aqueous Si-O scission with NH₃ as the etching species (Si(OSiH₃)₂F-OSiH₃ cluster for SiO₂), 3 added explicit waters, c(etchant) = 1 mol/L, along the associative path by ωB97M-V/SMD//B3LYP-D4 (remark: this method missed its lab check) -> reactant complex (RC) electronic energy relative to infinitely separated reactants -34.9 kJ/mol, ΔE‡_el (separated reactants → TS1, Si-N bond formation) -13.6 kJ/mol, ΔE_el (separated reactants → INT1 adduct) -52.4 kJ/mol, second-transition-state electronic energy ΔE measured from the isolated reactants (Si–O bond making) -29.7 kJ/mol, ΔE_el(separated reactants → adduct IM2) -50.6 kJ/mol, E_rel of TS3 (3 H transfers, electronic energy, zero at isolated reactants) -8.0 kJ/mol
the aqueous cleavage of the Ge-Si bond of GeH2(SiH3)-SiH3 (a cluster model of SiGe) by HCl, 3 further explicit waters, etchant at 1 mol/L, its parts already together, direct path with no adduct by ωB97M-V/SMD//B3LYP-D4 (remark: this method missed its lab check) -> reactant complex (RC) electronic energy relative to infinitely separated reactants -20.1 kJ/mol, electronic energy of the transition state relative to the separated reactants (Ge-Cl forms, Ge-Si breaks and H transfer) 124.2 kJ/mol, ΔE_elec of the product complex vs. separated reactants -37.0 kJ/mol
aqueous-phase reaction Si(GeH₃)(SiH₃)(OH)-SiH₃ + F⁻ (Si–Si cleavage, SiGe cluster model), 3 added explicit waters, c(etchant) = 1 mol/L, along the associative path by ωB97M-V/SMD//B3LYP-D4 (remark: this method missed its lab check) -> reactant complex (RC) electronic energy relative to infinitely separated reactants -48.6 kJ/mol, ΔE‡_el (separated reactants → TS1, Si-F bond formation) -25.8 kJ/mol, ΔE_el (separated reactants → INT1 adduct) -47.6 kJ/mol, electronic energy of TS2 (Si–Si bond cleavage) relative to separated reactants -9.0 kJ/mol, electronic energy change from the isolated reactants to the second intermediate (bond cleaved, center bearing a new group) -5.7 kJ/mol, ΔE(TS3, H transfer) relative to isolated reactants 1.6 kJ/mol
attack by two HF(aq) on the SiN_x model cluster SiF₃-N(SiH₃)₂ with rupture of the Si–N bond, 3 additional explicit water molecules, 1 M preassociated etchant, associative pathway by ωB97M-V/SMD//B3LYP-D4 (remark: this method missed its lab check) -> reactant complex (RC) electronic energy relative to infinitely separated reactants -25.6 kJ/mol, E_elec rel. to isolated reactants (TS1, Si-F formation, 2 × H transfer) -23.2 kJ/mol, ΔE_el (separated reactants → INT1 adduct) -59.7 kJ/mol, electronic energy of the hydrogen-transfer transition state (TS2) referenced to the infinitely separated reactants -40.2 kJ/mol, ΔE_el(separated reactants → adduct IM2) -62.0 kJ/mol, TS3 electronic energy referenced to the free reactants (Si-O bond-forming step) -54.4 kJ/mol
acid hydrolysis of the Ge–O bond in the GeO₂ cluster model Ge(OH)F₂-OGe(OH)₃ by aqueous H₃O⁺, 3 added explicit waters, c(etchant) = 1 mol/L, along the associative path by ωB97M-V/SMD//B3LYP-D4 (remark: this method missed its lab check; probably too high, as the hydronium must stay beside the bond) -> reactant complex (RC) electronic energy relative to infinitely separated reactants -47.7 kJ/mol, ΔE‡_el (separated reactants → TS1, Ge-O bond formation) -42.8 kJ/mol, ΔE_el (separated reactants → INT1 adduct) -64.1 kJ/mol, second-transition-state electronic energy ΔE measured from the isolated reactants (Ge–O bond making) -37.3 kJ/mol, ΔE_el(separated reactants → adduct IM2) -72.5 kJ/mol, ΔE(TS3, H transfer) relative to isolated reactants -59.6 kJ/mol
Si–O bond scission in Si(CH₃)(OH)₂–OSi(OH)₃ (low-k SiCOH cluster model) by HF together with H₃O⁺ in water, 3 additional explicit water molecules, 1 M preassociated etchant, associative pathway by ωB97M-V/SMD//B3LYP-D4 (remark: this method missed its lab check) -> reactant complex (RC) electronic energy relative to infinitely separated reactants -57.7 kJ/mol, E_elec rel. to isolated reactants (TS1, Si-F formation, 2 × H transfer) -20.9 kJ/mol, ΔE_el (separated reactants → INT1 adduct) -60.8 kJ/mol, electronic energy of the hydrogen-transfer transition state (TS2) referenced to the infinitely separated reactants -21.3 kJ/mol, ΔE_el(separated reactants → adduct IM2) -27.0 kJ/mol, ΔE(TS3, H transfer) relative to isolated reactants -23.7 kJ/mol
HF-induced Si–N bond breaking in water at the SiH-NH vertex of a Si₄(NH)₆ cage that represents silicon nitride and carries H at its remaining vertices, 3 added explicit waters, c(etchant) = 1 mol/L, along the associative path by ωB97M-V/SMD//B3LYP-D4 (remark: this method missed its lab check) -> reactant complex (RC) electronic energy relative to infinitely separated reactants -50.8 kJ/mol, ΔE‡_el (separated reactants → TS1, Si-F bond formation) -46.1 kJ/mol, electronic energy of the intermediate (IM, adduct) relative to the separated-reactant asymptote -110.0 kJ/mol, ΔE_elec of the Si–N bond-breaking transition state TS2 vs. separated reactants -108.9 kJ/mol, ΔE_elec of the product complex vs. separated reactants -177.0 kJ/mol
aqueous cleavage of the Si-As bond of SiH2(OH)-AsH2 (a cluster model of arsenic-doped silicon) by HF2⁻, 3 added explicit waters, c(etchant) = 1 mol/L, along the associative path by ωB97M-V/SMD//B3LYP-D4 (remark: this method missed its lab check) -> reactant complex (RC) electronic energy relative to infinitely separated reactants -35.7 kJ/mol, ΔE‡_el (separated reactants → TS1, Si-F bond formation) -12.2 kJ/mol, electronic energy of the intermediate (IM, adduct) relative to the separated-reactant asymptote -27.0 kJ/mol, electronic energy ΔE_el of the second TS (H transfer with rupture of the Si–As bond) referenced to the infinitely separated reactants -12.1 kJ/mol, ΔE_elec of the product complex vs. separated reactants -132.3 kJ/mol